{"formula": "SrAg2Sn2Cl8", "sg": "Pnn2", "xc": "hybrid DFT (HSE06)", "theoretical band gap Eg [eV]": 3.99}
{"formula": "AlLaMgN₄Si", "sg": "P3₁", "xc": "r²SCAN+U, at the ground state's structure", "estimated energy of the trivalent cerium 5d state below the bottom of the conduction band [eV]": 0.26}
{"formula": "Ru₂ScSn", "sg": "Fm3̄m", "case": "(110) facet", "xc": "RPBE", "remark": "on (110), next to Ru and Sc", "DFT-RPBE N₂ dissociation barrier starting from the gas-phase molecule [eV]": 1.02, "activation barrier Ea for N₂(ads) dissociation calculated with the RPBE functional [eV]": 2.02, "RPBE transition-state energy for N₂ dissociation [eV]": 1.02, "E_ads(dissociated N₂, adjacent fragments, RPBE) [eV]": 0.68}
{"formula": "Ca₇MoO₃₂RaW₇", "sg": "P1", "xc": "r²SCANh", "mass per unit volume [g/cm3]": 6.14, "ΔE vs. competing phases [meV/atom]": 24}
{"formula": "Al₇Cu₁₂Ga₅S₂₄", "sg": "P1", "xc": "hybrid DFT (HSE06)", "theoretical band gap including spin-orbit coupling [eV]": 2.78}
{"formula": "Cs2NdScS4", "sg": "P2/c", "xc": "r²SCAN+rVV10", "formation energy per atom [eV atom⁻¹]": -2.05}
{"formula": "BaMo₆N₃₉Ti₃₀", "sg": "P3̄1m", "xc": "DFT (r2SCAN)", "surface energy of the most stable facet and termination [J/m2]": 0.11, "WF of the most easily formed facet in its most stable termination [eV]": 2.09}
{"formula": "CoNa₂O₄Zn", "sg": "P2/c", "xc": "DFT (r2SCAN)", "formation energy per atom [eV atom⁻¹]": -1.52}
{"formula": "GdHfKO₄", "sg": "Pbcm", "xc": "hybrid DFT (HSE06)", "theoretical direct gap Eg^dir [eV]": 5.57}
{"formula": "HfSb2S5", "sg": "R-3m", "xc": "r²SCAN+rVV10", "bulk modulus [GPa]": 36}
{"formula": "C₅Hf₃Ta₂", "sg": "R3̄m", "case": "(101̄10) facet", "xc": "DFT (r2SCAN)", "remark": "on (1 0 −1 10), N next to Hf, H to C and Hf", "dissociation barrier of adsorbed NH₃ (r2SCAN) [eV]": 0.94, "r2SCAN saddle-point energy for NH₃ dissociation [eV]": -0.05}
{"formula": "CsThIr4Ge4", "sg": "P4/mmm", "xc": "DFT (r2SCAN)", "mass per unit volume [g/cm3]": 10.89, "ΔE vs. competing phases [meV/atom]": 83, "E_coh per atom [eV atom⁻¹]": 5.59, "density of states at the Fermi energy [per eV per atom]": 0.69}
{"formula": "Au₃Be₂Cu₆Zn₄", "sg": "C2/m", "xc": "DFT (r2SCAN)", "V/N [Å3/atom]": 12.9}
{"formula": "As₂Zr", "sg": "Pnnm", "case": "(100) facet", "xc": "DFT (r2SCAN)", "work function Φ [eV]": 4.18}
{"formula": "N₃₀Pd₈Zr₃₃", "sg": "R32", "xc": "DFT (r2SCAN)", "formation energy per atom [eV atom⁻¹]": -1.70}
{"formula": "Cu₂Mg₃", "sg": "P4₁32", "case": "(111) facet", "xc": "DFT (LDA)", "surface formation energy [J/m2]": 1.09}
{"formula": "AgHfPd₂", "sg": "I4/mmm", "xc": "DFT (r2SCAN)", "shear modulus [GPa]": 68, "E [GPa]": 180}
{"formula": "Ca₅O₁₃V₃", "sg": "P6̄", "xc": "r²SCAN+U", "theoretical direct gap Eg^dir [eV]": 2.77}
{"formula": "Sb4Te3", "sg": "R-3m", "case": "(0001) surface", "xc": "r²SCAN+D4", "surface formation energy [J/m2]": 0.14}
{"formula": "Ge₆Hf₄SbTe", "sg": "Amm2", "xc": "r²SCAN+rVV10", "V/N [Å3/atom]": 19.1}
{"formula": "Ag₂MgSiTe₄", "sg": "I4̄2m", "xc": "r²SCAN+rVV10", "formation energy per atom [eV atom⁻¹]": -0.29}
{"formula": "La6SnGe2S14", "sg": "P3", "xc": "DFT (r2SCAN)", "formation energy per atom [eV atom⁻¹]": -1.81}
{"formula": "Ba₂CdIn", "sg": "Fm3̄m", "xc": "DFT (r2SCAN)", "formation energy per atom [eV atom⁻¹]": -0.45}
{"formula": "AlBeCuTe₄Zn", "sg": "I4̄", "xc": "r²SCAN+rVV10", "mass per unit volume [g/cm3]": 5.38, "ΔE vs. competing phases [meV/atom]": 6, "E_coh per atom [eV atom⁻¹]": 3.37}